{"formula": "hydroxylated α-Al₂O₃ (0001) facet with bridge-bonded OH at a surface concentration of 15.3/nm²", "case": "Al atom (in C4H13AlN; bonded to 2 H and N, and to 2 O of the surface) of the adsorbed product of the step O-H* + AlH3(NEtMe2) → O-AlH2(NEtMe2)* + H2, surface coverage 0.73 nm⁻²", "xc": "PBEsol ΔSCF on r2SCAN+rVV10 geometries", "remark": "its lab check passed, but had no case like this; the product may have lower forms", "Al 2p3/2 CLS relative to the substrate component [eV]": -0.09}